Crystal	Space group	Case	Theory	Remark	Result
HfZr4N6	C2/m	-	GGA-PBEsol	-	incompressibility 226 GPa
BaRh5Sb3	Cmcm	-	r²SCAN	-	density 9.16 g/cm3; energy relative to the most stable decomposition products -17 meV/atom; crystal binding energy relative to isolated atoms 4.70 eV atom⁻¹; electronic density of states at the Fermi level N(EF) 0.49 per eV per atom
orthorhombic Fe₂Pt₃Al	Cmmm	neutral vacancy on the Fe sublattice, iron chemical potential at its upper limit	r²SCAN	-	formation energy E_f 0.24 eV
Rh3SnB	I4/mcm	-	r²SCAN	-	cell volume per atom 13.9 A^3/atom
tetragonal Ca₄₇CrSn₁₆O₁₆	I4/mmm	-	r²SCAN	-	formation energy -1.77 eV atom⁻¹
orthorhombic CaAl₂Se₂S₂	Cccm	-	r²SCAN	-	cell volume per atom 23.7 A^3/atom
tetragonal CdV₂O₄	I4₁/a	-	r2SCAN+U	-	incompressibility 173 GPa
Fe5Co	Cmmm	-	r²SCAN	34% if the elements aren't told apart	surface area fraction of the dominant form on the equilibrium crystal shape 22 %
cubic BaLa₂O₄	Fd3̄m	-	HSE	-	calculated energy gap 4.87 eV
MgCu2Ga3	Immm	(013) surface	r²SCAN	-	surface formation energy 0.97 J m⁻²
orthorhombic ThReB₄(221) surface	Cmmm	-	r2SCAN+rVV10	-	work function 3.88 eV
hexagonal BaZn(CO₃)F₂	P6₃/m	-	r²SCAN	-	magnetization M 0.00 μ_B/atom
rhombohedral Li₆Al(0001) surface	R3̄m	-	RPBE	-	RPBE E_ads(CO₂, molecular) -2.25 eV
scheelite strontium tungsten oxide	I4₁/a	neutral vacancy on the O sublattice, oxygen chemical potential at its upper limit	r²SCAN	-	formation energy E_f 5.71 eV
orthorhombic lanthanum scandium oxide(100) surface	Pnma	atoms: as cut, against: GaAs	r²SCAN	-	ionisation energy I at the semilocal level 7.45 eV; electron affinity Eea calculated with a semilocal XC functional 2.93 eV
tetragonal Cu₁₆Cd₇PtO₃₂	I4̄	-	r2SCAN+U	-	cell volume per atom 10.6 A^3/atom